r2SCAN+U gives FeKO2 [R32] a crystallographic density D_x of 2.83 g/cm³.
r2SCAN+U gives Fe2NiO4 [Pmma] a crystallographic density D_x of 5.23 g/cm³. In experiments on Fe2NiO4 (inverse spinel, Fd-3m), the density is 5.26 g/cm³.
r2SCAN gives TiAgLaO4 [P4/nmm] a crystallographic density D_x of 6.37 g/cm³, an energy above the convex hull of competing phases of 84 meV per atom and a cohesion energy of 6.06 eV atom⁻¹.
PBE predicts that InPd2Np2 [P4/mbm] has a crystallographic density D_x of 11.77 g/cm³, an energy above the convex hull of competing phases of 119 meV per atom, a cohesion energy of 4.23 eV atom⁻¹ and a N(E_F) of 1.95 per eV per atom.
r2SCAN predicts that Ca4OCl6 [P63mc] has a crystallographic density D_x of 2.66 g/cm³, an energy above the convex hull of competing phases of -22 meV per atom and a cohesion energy of 4.57 eV atom⁻¹.
PBE predicts that InAgS2 [P4_2/m] has a crystallographic density D_x of 3.23 g/cm³, an energy above the convex hull of competing phases of 70 meV per atom and a cohesion energy of 3.11 eV atom⁻¹. When InAgS2 (chalcopyrite, I-42d) is measured, the density is 5 g/cm³ (X-ray).
r2SCAN predicts that ZrLu2O5 [Cmcm] has a crystallographic density D_x of 7.24 g/cm³, an energy above the convex hull of competing phases of 37 meV per atom and a cohesion energy of 7.36 eV atom⁻¹.
r2SCAN predicts that Mo3Fe2N6 [P-31m] has a crystallographic density D_x of 7.20 g/cm³, a cohesion energy of 5.33 eV atom⁻¹ and a N(E_F) of 0.276 per eV per atom.
r2SCAN gives Zr4Hf5C [P6_3/mmc] (NSP calculation) a crystallographic density D_x of 10.01 g/cm³, a cohesion energy of 6.38 eV atom⁻¹ and a N(E_F) of 1.16 per eV per atom.
r2SCAN+U gives Fe2O5P [I4_1md] a crystallographic density D_x of 4.11 g/cm³ and an energy above the convex hull of competing phases of 3 meV per atom. As measured, Fe2O5P (α, Pnma) has a density of 4.039 g/cm³ (single crystal).
r2SCAN gives Be3CaO4 [Ama2] a crystallographic density D_x of 2.83 g/cm³, an energy above the convex hull of competing phases of 65 meV per atom and a cohesion energy of 6.08 eV atom⁻¹.
r2SCAN predicts that Au2Ag3Mg [R32] has a crystallographic density D_x of 11.82 g/cm³, an energy above the convex hull of competing phases of 34 meV per atom, a cohesion energy of 3.07 eV atom⁻¹ and a N(E_F) of 0.27 per eV per atom.
PBE gives BiGa2Au [P-3m1] a crystallographic density D_x of 9.48 g/cm³, an energy above the convex hull of competing phases of 82 meV per atom, a cohesion energy of 2.80 eV atom⁻¹ and a N(E_F) of 0.46 per eV per atom.
r2SCAN+U predicts that FeBiO3 [Pmc2_1] has a crystallographic density D_x of 7.82 g/cm³. Experiment gives FeBiO3 (R3c) a density of 8.37 g/cm³.
r2SCAN+rVV10 gives LuSCl [P2_1/c] a crystallographic density D_x of 5.88 g/cm³, an energy above the convex hull of competing phases of 30 meV per atom and a cohesion energy of 5.44 eV atom⁻¹.
r2SCAN+rVV10 gives Ba3P14 [C2/m] a crystallographic density D_x of 3.04 g/cm³ and a cohesion energy of 3.83 eV atom⁻¹.
r2SCAN predicts that Nb2BaCsS6 [P-3m1] has a crystallographic density D_x of 4.21 g/cm³ and a cohesion energy of 4.86 eV atom⁻¹.
r2SCAN+rVV10 gives Ni2KF5 [C2/m] a crystallographic density D_x of 4.25 g/cm³, an energy above the convex hull of competing phases of 96 meV per atom and a cohesion energy of 4.33 eV atom⁻¹.
r2SCAN predicts that Li6Si2O7 [P-42_1m] has a crystallographic density D_x of 2.44 g/cm³, an energy above the convex hull of competing phases of 16 meV per atom and a cohesion energy of 5.19 eV atom⁻¹.
r2SCAN predicts that CuBe3 [P63/mmc] has a crystallographic density D_x of 4.27 g/cm³, an energy above the convex hull of competing phases of 53 meV per atom, a cohesion energy of 3.89 eV atom⁻¹ and a N(E_F) of 0.20 per eV per atom.
r2SCAN gives Cu4Rb3Se8 [P4/m] a crystallographic density D_x of 4.24 g/cm³, an energy above the convex hull of competing phases of 104 meV per atom and a N(E_F) of 0.52 per eV per atom.
PBE predicts that NiK2As2 [Cmcm] has a crystallographic density D_x of 3.36 g/cm³, a cohesion energy of 2.79 eV atom⁻¹ and a N(E_F) of 0.65 per eV per atom.
PBE predicts that CoMnP2 [Pmn2_1] has a crystallographic density D_x of 6.39 g/cm³, an energy above the convex hull of competing phases of -27 meV per atom, a cohesion energy of 4.61 eV atom⁻¹ and a N(E_F) of 0.22 per eV per atom.
PBE predicts that PtLaSi [P6_3/mmc] has a crystallographic density D_x of 8.90 g/cm³, an energy above the convex hull of competing phases of 30 meV per atom, a cohesion energy of 5.89 eV atom⁻¹ and a N(E_F) of 0.92 per eV per atom.